DFT results

r2SCAN meta-GGA gives ErNi3Al9 (R32) a mass density of 4.75 g cm⁻³, an E$_{compound}$ − E$_{competing}$ phases of -26 meV atom⁻¹ and a Fermi-level density of states of 0.17 per eV per atom.

r2SCAN meta-GGA predicts that BaSr$_{2}$O$_{3}$ (P$\bar{3}$m1) has a mass density of 5.40 g cm⁻³, an E$_{compound}$ − E$_{competing}$ phases of 20 meV atom⁻¹ and an E$_{coh}$ of 5.24 eV per atom.

r2SCAN meta-GGA predicts that Cu7In (Fm-3m) has a mass density of 9.16 g cm⁻³, an E$_{compound}$ − E$_{competing}$ phases of 57 meV atom⁻¹, an E$_{coh}$ of 3.67 eV per atom and a Fermi-level density of states of 0.28 per eV per atom.

r2SCAN+rVV10 predicts that Cu$_{2}$BeGeTe$_{4}$ (I$\bar{4}$) has a mass density of 5.92 g cm⁻³, an E$_{compound}$ − E$_{competing}$ phases of 10 meV atom⁻¹ and an E$_{coh}$ of 3.47 eV per atom.

r2SCAN+rVV10 predicts that G-phase Sc$_{6}$Ni$_{16}$Ge$_{7}$ has a mass density of 7.47 g cm⁻³, an E$_{compound}$ − E$_{competing}$ phases of -27 meV atom⁻¹, an E$_{coh}$ of 5.18 eV per atom and a Fermi-level density of states of 0.65 per eV per atom.

r2SCAN meta-GGA gives CoGa4Al (I4/mcm) a mass density of 6.59 g cm⁻³, an E$_{compound}$ − E$_{competing}$ phases of 39 meV atom⁻¹, an E$_{coh}$ of 3.42 eV per atom and a Fermi-level density of states of 0.39 per eV per atom.

r2SCAN meta-GGA gives Rb$_{2}$Li$_{2}$GeO$_{4}$ (P$\bar{1}$) a mass density of 3.96 g cm⁻³, an E$_{compound}$ − E$_{competing}$ phases of -29 meV atom⁻¹ and an E$_{coh}$ of 4.20 eV per atom.

r2SCAN meta-GGA predicts that Sc$_{2}$SnSb (R$\bar{3}$m) has a mass density of 5.38 g cm⁻³, an E$_{compound}$ − E$_{competing}$ phases of 123 meV atom⁻¹ and a Fermi-level density of states of 0.45 per eV per atom.

r2SCAN meta-GGA predicts that LaYBi (P4/nmm) has a mass density of 7.35 g cm⁻³, an E$_{compound}$ − E$_{competing}$ phases of 21 meV atom⁻¹, an E$_{coh}$ of 4.30 eV per atom and a Fermi-level density of states of 0.71 per eV per atom.

r2SCAN meta-GGA gives MgZrO3 (R3c) a mass density of 4.74 g cm⁻³, an E$_{compound}$ − E$_{competing}$ phases of 49 meV atom⁻¹ and an E$_{coh}$ of 6.56 eV per atom.

r2SCAN meta-GGA gives Tb$_{4}$Zn$_{3}$Al (Im$\bar{3}$m) a mass density of 7.77 g cm⁻³, an E$_{compound}$ − E$_{competing}$ phases of 10 meV atom⁻¹ and a Fermi-level density of states of 0.98 per eV per atom.

r2SCAN meta-GGA predicts that NaCaAsO4 (Pnma) has a mass density of 3.38 g cm⁻³, an E$_{compound}$ − E$_{competing}$ phases of -47 meV atom⁻¹ and an E$_{coh}$ of 4.76 eV per atom.